Computed values

When MgNi6Ga8(10-11) (space group R-3) (11.2 Å thick) is calculated with DFT (PBEsol), the E_vac − E_F is 4.56 eV.

We ran v2-sregTM on a film, in (0001) orientation, of Ir2In3 (thickness ~11 Å, Cd replacing the outermost In atoms) and found that its E_vac − E_F is 3.92 eV.